Calculated properties

## FePd3 (space group I4/mmm), (100) surface, 5.8 Å film
HSE06 results
work function: 4.64 eV

## Co2Ge (space group P4/nmm), neutral Ge on the Co site (Ge(Co)) (9-fold site), 24-atom supercell, Co-rich conditions
r²SCAN results
remark: doubtful: it includes the strain energy of another functional's geometry
defect formation energy: 0.92 eV

## FrNaH2 (space group P4/nmm)
MS-PBEl results
remark: doubtful: it includes the strain energy of another functional's geometry
energy of formation: -0.17 eV per atom

## CdSiN2 (space group I-42d), (110)-oriented surface, 6.7 Å slab
PBEsol results
ionization potential: 5.56 eV

## BeZnTe2 (space group Pmc21), (010)-oriented surface, 14.3 Å slab
HSE03 results
calculated smallest direct gap: 2.576 eV

## Rh3Ga2Al2 (space group R-3m)
PBEsol results
density of states within about 0.4 eV of the Fermi level: 0.411 states/eV per atom

## KBaHgSb (space group F-43m), (110)-oriented surface, 14.4 Å slab
N12-SX results
calculated band gap: 1.05 eV

## GdNbO4 (space group C2/c), Te-on-Nb substitution (Te(Nb)), 1 of 4 replaced
PBEsol results
substitution energy: 7.02 eV

## NbW4Mo (space group P3m1)
PET-OMAD-S (machine-learned potential) results
volume: 15.9 Å³ per atom

## NbPtGe (space group P-6m2), (11-20)-oriented surface, 10.8 Å slab
r²SCAN results
density of states within about 0.2 eV of the Fermi level: 0.601 states/eV per atom

## diamond cubic Si, Pb on a lattice site (Pb(Si)), 1 of 54 replaced
r²SCAN results
lattice constant a: 5.470 Å
mean distance from the doped site to its 4 nearest neighbours: 2.562 Å
change in volume per atom: 1.365 %

## Ti6PdSb2 (space group P31m)
PBEsol results
density of states within about 0.4 eV of the Fermi level: 0.907 states/eV per atom

## FeCo5Ni12 (space group Cmmm), (100) surface, 10.4 Å film
r²SCAN results
density of states within about 0.2 eV of the Fermi level: 0.898 states/eV per atom
spin polarisation near the Fermi level: -74.26 %
largest spin moment on one atom: 3.066 μB

## RbSe3 (space group P-1)
PET-OMat-S (machine-learned potential) results
bulk modulus: 8 GPa

## Ba2Ca3Ag2 (space group C2/m), (110)-oriented surface, 8.4 Å slab
PBEsol results
surface energy: 0.55 J/m²

## Mo6PtGa (space group Pm-3), neutral Mo on the Ga site (Mo(Ga)), relative to the pure elements, supercell of 32 atoms
PBEsol results
defect formation energy: 1.43 eV